LDA gives ordered Mg<sub>0.4</sub>Zn<sub>0.6</sub>O (Imm2, orthorhombic) (-0.75% biaxial strain in the (001) plane) (remark: doubtful) a hole eff. mass (directional harmonic avg.) of 0.783 m0.
r2SCAN gives yttrium monoaluminate (R32, rhombohedral) (-1.2% uniaxial strain along [1-100]) (remark: doubtful) a hole eff. mass (directional harmonic avg.) of 1.681 m0.
PBEsol gives T2-Al<sub>2</sub>MgC<sub>2</sub> (-1.2% biaxial strain in the (0001) plane) a hole eff. mass (directional harmonic avg.) of 0.605 m0, a strain energy of 4.354 meV atom⁻¹ and a mean in-plane stress (negative in compression) of -5.176 GPa.
r2SCAN predicts that ordered Sn<sub>0.2</sub>Si<sub>0.8</sub>C (P3m1, trigonal) (+1.5% biaxial strain in the (0001) plane, other dimensions held) has a hole eff. mass (directional harmonic avg.) of 0.587 m0.
PBE predicts that SnHf<sub>3</sub>O<sub>8</sub> (Pmm2, orthorhombic) (+2% uniaxial strain along [100], other dimensions held) (remark: doubtful) has a hole eff. mass (directional harmonic avg.) of 1.937 m0.
mBJ predicts that W<sub>2</sub>ZnCdO<sub>8</sub> (P2, monoclinic) (+4.5% shear strain between [001] and [010]) (remark: doubtful) has a hole eff. mass (directional harmonic avg.) of 1.351 m0.
SCAN predicts that a nanosheet of ordered Zn<sub>0.5</sub>Hg<sub>0.5</sub>Br<sub>2</sub> (+2.4% biaxial strain in its plane) has a hole eff. mass (directional harmonic avg.) of 0.870 m0, a strain energy of 6.279 meV atom⁻¹ and a mean normal membrane stress (tension positive) of 1.013 N/m.
r2SCAN+D3(BJ) gives In3GaSe4 (P3m1) (+1% uniaxial strain along [0001]) a hole eff. mass (directional harmonic avg.) of 0.233 m0.
r2SCAN gives ordered Hf<sub>0.25</sub>Zr<sub>0.75</sub>O<sub>2</sub> (P-4m2, tetragonal) (remark: doubtful) a hole eff. mass (directional harmonic avg.) of 1.567 m0.
LDA predicts that GeSi5N8 (I-4) (+2% biaxial strain in the (110) plane, other dimensions held) (remark: doubtful) has a hole eff. mass (directional harmonic avg.) of 1.360 m0.
MS2 gives InScO<sub>3</sub> (R32, rhombohedral) a hole eff. mass (directional harmonic avg.) of 1.386 m0.
optB88-vdW gives ZrRb<sub>4</sub>Se<sub>4</sub> (P-43m, cubic) (remark: doubtful) a hole eff. mass (directional harmonic avg.) of 4.940 m0.
GLLB-SC predicts that Ge<sub>2</sub>Si (I-4m2, tetragonal) (-2% biaxial strain in the (110) plane) has a hole eff. mass (directional harmonic avg.) of 0.137 m0.
PBEsol gives MgNa<sub>2</sub>SiO<sub>4</sub> (C222<sub>1</sub>, orthorhombic) (on the lattice of Na2CdSiO4) a hole eff. mass (directional harmonic avg.) of 3.156 m0.
rVV10 gives Ga<sub>2</sub>InP<sub>3</sub> (I-4m2, tetragonal) (-1.2% uniaxial strain along [100]) a hole eff. mass (directional harmonic avg.) of 0.176 m0.
PBEsol gives ditantalum pentoxide (Pmmn, orthorhombic) (-1.5% uniaxial strain along [001]) a hole eff. mass (directional harmonic avg.) of 2.037 m0, a strain energy of 7.117 meV atom⁻¹ and a uniaxial stress σ (positive in tension) of -10.89 GPa.